Calculated properties

1. AgCuSn4 in P4/mmm: HSE06 N(E) within ~0.2 eV of EF 0.388 states/eV per atom
2. TiSSe in R-3m, rhombohedral: optB88-vdW N(E) within ~0.2 eV of EF 0.248 states/eV per atom
3. B11 TiAg: r2SCAN N(E) within ~0.2 eV of EF 0.404 states/eV per atom
4. V4FeMo3 in Fmmm, orthorhombic: r2SCAN N(E) within ~0.2 eV of EF 0.675 states/eV per atom
5. WGeSi in P-62m, hexagonal: vdW-DF3-opt1 N(E) within ~0.2 eV of EF 0.570 states/eV per atom
6. Co2Pt2NiAl in P4mm: LDA+SOC N(E) within ~0.2 eV of EF 1.062 states/eV per atom, largest local spin magnetic moment μ_spin 1.753 μ_B, maximum absolute site-resolved orbital moment m_orb 0.071 μ_B
7. Ca2InGaP2 in P4mm, tetragonal, at 3 GPa: HSE06 N(E) within ~0.2 eV of EF 0.192 states/eV per atom
8. ordered W0.625Mo0.375 in P-4m2, tetragonal: r2SCAN (remark: doubtful) N(E) within ~0.2 eV of EF 0.404 states/eV per atom
9. Cd2Au3Si in R-3m, rhombohedral, on the lattice of Cd2Ni3Si: HSE06 N(E) within ~0.2 eV of EF 0.154 states/eV per atom
10. Rh2CuGe in Fm-3m, cubic: rSCAN N(E) within ~0.2 eV of EF 0.371 states/eV per atom, Fermi velocity averaged over the Fermi surface 5.453 10⁵ m/s
11. WPt5 in P-62m, hexagonal, at 4.5 GPa: HSE12s N(E) within ~0.2 eV of EF 0.804 states/eV per atom
12. SrFe2SiP in I4mm, tetragonal: HSE06 N(E) within ~0.2 eV of EF 0.271 states/eV per atom
13. WSnS2Se2 in R3m, rhombohedral: SCAN+rVV10 N(E) within ~0.2 eV of EF 0.171 states/eV per atom
14. SrAuCuGe2 in I-4m2, +2.25% biaxial strain in the (001) plane, other dimensions held: HSE06 N(E) within ~0.2 eV of EF 0.283 states/eV per atom, E_strain 9.775 meV per atom, average of the two in-plane principal stresses (tension taken as positive) 3.281 GPa
15. Sn3S3Se2Te in P3m1: LDA N(E) within ~0.2 eV of EF 0.186 states/eV per atom
16. TaNb2C in P63/mmc, hexagonal: SCAN N(E) within ~0.2 eV of EF 0.933 states/eV per atom
17. Ti4IrAg in P4/mmm, tetragonal, at 8 GPa: PBEsol N(E) within ~0.2 eV of EF 0.511 states/eV per atom
18. ScAgCuIn in F-43m, cubic, -2% biaxial strain in the (001) plane: SG4 N(E) within ~0.2 eV of EF 0.375 states/eV per atom, Fermi velocity averaged over the Fermi surface 5.845 10⁵ m/s, E_strain 3.711 meV per atom, average of the two in-plane principal stresses (tension taken as positive) -1.421 GPa
19. ScPd4Au in F-43m: PBEsol N(E) within ~0.2 eV of EF 0.608 states/eV per atom, polycrystalline shear modulus in the Voigt-Reuss-Hill approximation 68.04 GPa, VRH-averaged elastic modulus E 179.9 GPa, elastic constant C11 242.4 GPa, elastic constant C12 131.9 GPa, elastic constant C44 78.18 GPa
20. TiV2Si6 in C222, orthorhombic, on the lattice of TiNb2Si6: PBEsol N(E) within ~0.2 eV of EF 0.375 states/eV per atom
21. Ir4Mg4AlB in C2/m, monoclinic: BEEF-vdW N(E) within ~0.2 eV of EF 0.333 states/eV per atom
22. Zr2CN in Pmma, orthorhombic: rMS-RPBEl N(E) within ~0.2 eV of EF 0.380 states/eV per atom
23. MgAgAl4 in C2/m, +0.8% biaxial strain in the (001) plane: SCAN N(E) within ~0.2 eV of EF 0.357 states/eV per atom
24. Ti3NbMoGe3 in P4mm, tetragonal: HSE12s N(E) within ~0.2 eV of EF 0.309 states/eV per atom, spin polarization around the Fermi energy 13.08 %, largest local spin magnetic moment μ_spin 0.897 μ_B
25. LaRhAs in I41md, tetragonal, -2.25% biaxial strain in the (001) plane: SOGGA N(E) within ~0.2 eV of EF 0.503 states/eV per atom, E_strain 7.252 meV per atom, average of the two in-plane principal stresses (tension taken as positive) -2.494 GPa
26. Cu3O in P6322, hexagonal: LDA N(E) within ~0.2 eV of EF 0.160 states/eV per atom
27. CaSn4 in I4/mmm, tetragonal: HSE06 N(E) within ~0.2 eV of EF 0.450 states/eV per atom
28. Ti3TaIn2 in P4/mmm: PBEsol N(E) within ~0.2 eV of EF 0.713 states/eV per atom, polycrystalline shear modulus in the Voigt-Reuss-Hill approximation 54.52 GPa, VRH-averaged elastic modulus E 141.9 GPa, elastic constant C11 161.3 GPa, elastic constant C12 113.2 GPa, elastic constant C13 94.82 GPa
29. LaCuAl2Ga in I4mm: HSE06 N(E) within ~0.2 eV of EF 0.227 states/eV per atom, polycrystalline shear modulus in the Voigt-Reuss-Hill approximation 59.84 GPa, VRH-averaged elastic modulus E 145.5 GPa, elastic constant C11 160.1 GPa, elastic constant C12 32.59 GPa, elastic constant C13 62.90 GPa
30. HfMnAuRh in F-43m, cubic, on the lattice of HfMnRuRh: SCAN N(E) within ~0.2 eV of EF 0.545 states/eV per atom, Fermi velocity averaged over the Fermi surface 6.264 10⁵ m/s, spin polarization around the Fermi energy -17.01 %, largest local spin magnetic moment μ_spin 4.074 μ_B
31. W2IrPt in Cmmm, orthorhombic: vdW-DF-cx N(E) within ~0.2 eV of EF 0.595 states/eV per atom, Fermi velocity averaged over the Fermi surface 4.784 10⁵ m/s, total energy with respect to the Pmm2 structure 55.65 meV per atom
32. Heusler YCu2In in Fm-3m, cubic: r2SCAN N(E) within ~0.2 eV of EF 0.322 states/eV per atom, Fermi velocity averaged over the Fermi surface 7.181 10⁵ m/s